DFT results

Q: What does HSE06 give for the Ta_i defect in c-silicon (charge +2, spin 3/2, about Td symmetry, nucleus: Si with 4 Si at 2.34 to 2.44 Å and 1 Ta at 2.49 Å, 2.49 Å from the atom with the most spin, mean of 4 alike) (remark: sensitive to the k-mesh)?
A: The net spin on the atom (in its Voronoi cell) is 0.073 electrons, the net s spin on the atom (in its PAW sphere) is -0.004 electrons, the net p spin on the atom (in its PAW sphere) is -0.007 electrons and the net d spin on the atom (in its PAW sphere) is 0.019 electrons.